compound & space group & system & theory & remark & result \\
\hline
TiS$_2$ & Pca2$_1$, orthorhombic & lattice fixed to that of HfS$_2$ & r2SCAN meta-GGA & - & calculated minimum direct energy gap 0.792 eV \\
PdPb$_4$ & Ccce, orthorhombic & +1% [010] uniaxial strain, lateral dimensions fixed & DFT (PBEsol) & doubtful & electronic DOS in a window of about ±0.2 eV centered on the Fermi energy 0.514 states/eV per atom; strain-induced change in total energy 0.492 meV atom⁻¹ \\
rutile VO$_2$ & - & -1% strain applied along the [100] axis & DFT (PBEsol) & - & electronic DOS in a window of about ±0.2 eV centered on the Fermi energy 0.501 states/eV per atom; near-E$_F$ spin polarization 84.07 %; max. atomic spin moment m$_s$ 0.802 μB; strain-induced change in total energy 0.435 meV atom⁻¹; longitudinal stress in uniaxial tension (+) or compression (−) -1.418 GPa \\
V$_6$PtSi & Pm$\bar{3}$, cubic & - & DFT-LDA & doubtful: it includes the strain energy of another functional's geometry & formation enthalpy -0.44 eV atom⁻¹ \\
ZrNbF6 & Fm-3m & -1.5% biaxial strain in the (001) plane & DFT (PBE) & - & V/N 17.7 A^3/atom \\
trigonal ordered PdPtSe0.5S0.5Te & P3m1, no. 156 & - & DFT (PBE) & - & density 9.972 g/cc; average nearest-neighbor distance 2.693 angstrom; lattice parameter along the a axis 4.038 angstrom; unit cell dimension c 11.43 angstrom; average distance from the Pt site to its 8 nearest neighbors 2.727 angstrom \\
CoNiAl$_5$ & Cm, monoclinic & - & DFT (PBEsol) & - & formation enthalpy -0.22 eV atom⁻¹ \\
RuIr$_3$Ni$_2$Si$_3$ & P3m1, trigonal & -1% strain applied along the [0001] axis & r2SCAN+rVV10 & - & electronic DOS in a window of about ±0.2 eV centered on the Fermi energy 0.649 states/eV per atom \\